When Ti2NbIn (P4/mmm) is calculated with MACE-MPA-0 (machine-learned potential), the single-crystal elastic constant C44 is 70.00 GPa, the νH is 0.324, the longitudinal sound velocity vl (polycrystalline) is 5.146 km/s, the transverse acoustic velocity vT in polycrystalline form is 2.629 km/s and the θD^el is 331.6 K.

We ran PET-OMat-S (machine-learned potential) on Zr4FeAg intermetallic (P4/mcc) and found that its single-crystal elastic constant C44 is 30.45 GPa, its νH is 0.380, its longitudinal sound velocity vl (polycrystalline) is 4.251 km/s, its transverse acoustic velocity vT in polycrystalline form is 1.867 km/s and its θD^el is 230.4 K.

We ran PET-MAD-S 1.6 (machine-learned potential) on MgCd3STe3 (P3m1) and found that its single-crystal elastic constant C44 is 10.86 GPa, its νH is 0.354, its longitudinal sound velocity vl (polycrystalline) is 3.425 km/s, its transverse acoustic velocity vT in polycrystalline form is 1.629 km/s and its θD^el is 171.9 K.

We ran PET-OMAD-S (machine-learned potential) on Ba3Mg3CuAu2 (P-62m) and found that its single-crystal elastic constant C44 is 20.19 GPa, its highest phonon frequency at q = 0 for the cell used in the calculation is 196.7 1/cm, its energy relative to the composition-weighted average of BaMgAu and BaMgCu in their P-62m forms is 7.001 meV per atom and its νH is 0.383.

We ran PET-OMat-S (machine-learned potential) on Co5Ni3Ag2 intermetallic (P3m1) and found that its single-crystal elastic constant C44 is 44.48 GPa and its νH is 0.329.

We ran MACE-MPA-0 (machine-learned potential) on HfTiSn intermetallic (P-62m) and found that its single-crystal elastic constant C44 is 80.42 GPa, its highest phonon frequency at q = 0 for the cell used in the calculation is 243.6 1/cm, its νH is 0.331, its longitudinal sound velocity vl (polycrystalline) is 4.445 km/s, its transverse acoustic velocity vT in polycrystalline form is 2.235 km/s and its θD^el is 273.2 K.

When ordered PbSnSe0.5Te1.5 (R-3m) is calculated with PET-OMat-S (machine-learned potential), the single-crystal elastic constant C44 is 33.73 GPa, the νH is 0.287, the longitudinal sound velocity vl (polycrystalline) is 3.042 km/s, the transverse acoustic velocity vT in polycrystalline form is 1.662 km/s and the θD^el is 172.4 K.

We ran r2SCAN on chalcopyrite As2MgSn and found that its single-crystal elastic constant C44 is 35.36 GPa, its νH is 0.297, its longitudinal sound velocity vl (polycrystalline) is 4.457 km/s, its transverse acoustic velocity vT in polycrystalline form is 2.394 km/s and its θD^el is 263.3 K.

We ran MACE-MPA-0 (machine-learned potential) on Sc2GeTe (P63/mmc) and found that its single-crystal elastic constant C44 is 57.21 GPa, its νH is 0.224, its longitudinal sound velocity vl (polycrystalline) is 4.938 km/s, its transverse acoustic velocity vT in polycrystalline form is 2.946 km/s and its θD^el is 339.4 K.

We ran SevenNet-0 (machine-learned potential) on Hf3Co2Ga4 intermetallic (P-6) (remark: doubtful: it relaxed to a cell whose proportions differ from the given one's by over 8%) and found that its single-crystal elastic constant C44 is 31.59 GPa and its νH is 0.425.

We ran PET-OMat-S (machine-learned potential) on Ti4NiPt intermetallic (P4/mmm) and found that its single-crystal elastic constant C44 is 78.20 GPa, its νH is 0.333, its longitudinal sound velocity vl (polycrystalline) is 5.204 km/s, its transverse acoustic velocity vT in polycrystalline form is 2.605 km/s and its θD^el is 349.8 K.

When Zr3Fe2Au intermetallic (P4/mmm) is calculated with EAM (force field), the single-crystal elastic constant C44 is 63.15 GPa, the νH is 0.366, the longitudinal sound velocity vl (polycrystalline) is 4.545 km/s, the transverse acoustic velocity vT in polycrystalline form is 2.092 km/s and the θD^el is 269.9 K.

We ran PBEsol on potassium magnesium cadmium arsenide (KMg2Cd2As3) (R-3m) and found that its single-crystal elastic constant C44 is 20.10 GPa, its νH is 0.236, its longitudinal sound velocity vl (polycrystalline) is 3.982 km/s, its transverse acoustic velocity vT in polycrystalline form is 2.342 km/s and its θD^el is 263.9 K.

We ran PET-OMat-S (machine-learned potential) on Sc2FeAg intermetallic (P4/mmm) and found that its single-crystal elastic constant C44 is 38.02 GPa, its νH is 0.307, its longitudinal sound velocity vl (polycrystalline) is 4.633 km/s, its transverse acoustic velocity vT in polycrystalline form is 2.446 km/s and its θD^el is 311.8 K.

When barium titanium selenide (Ba2TiSe4) (I4/mmm) is calculated with PET-OMat-S (machine-learned potential), the single-crystal elastic constant C44 is 16.24 GPa, the νH is 0.299, the longitudinal sound velocity vl (polycrystalline) is 3.827 km/s, the transverse acoustic velocity vT in polycrystalline form is 2.049 km/s and the θD^el is 220.2 K.

When magnesium aluminum hafnium oxide (MgAl2HfO6) (R3) is calculated with MACE-MPA-0 (machine-learned potential), the single-crystal elastic constant C44 is 85.99 GPa, the highest phonon frequency at q = 0 for the cell used in the calculation is 690.7 1/cm, the νH is 0.266, the longitudinal sound velocity vl (polycrystalline) is 7.061 km/s, the transverse acoustic velocity vT in polycrystalline form is 3.984 km/s and the θD^el is 612.5 K.